DFT results

* LaPdAl11 in C2/m: DFT-r2SCAN states at the Fermi level per eV per atom of its element (La 5d) 0.67, states at the Fermi level per eV per atom of its element (La 4f) 0.19, states at the Fermi level per eV per atom of its element (Pd 4d) 0.21, states at the Fermi level per eV per atom of its element (Al 3p) 0.25
* YNiRhGa2 in I-4m2: DFT-r2SCAN states at the Fermi level per eV per atom of its element (Y 4d) 0.80, states at the Fermi level per eV per atom of its element (Ni 3d) 0.33, states at the Fermi level per eV per atom of its element (Rh 4d) 0.36, states at the Fermi level per eV per atom of its element (Ga 4s) 0.032, states at the Fermi level per eV per atom of its element (Ga 4p) 0.29
* HfZr2C3 in C2/m: DFT-r2SCAN states at the Fermi level per eV per atom of its element (Hf 5d) 0.070, states at the Fermi level per eV per atom of its element (Zr 4d) 0.083, states at the Fermi level per eV per atom of its element (C 2p) 0.16
* MnNi3Pt12 in P4/mmm: DFT-r2SCAN states at the Fermi level per eV per atom of its element (Mn 3d) 0.25, states at the Fermi level per eV per atom of its element (Ni 3d) 1.91, states at the Fermi level per eV per atom of its element (Pt 5d) 1.01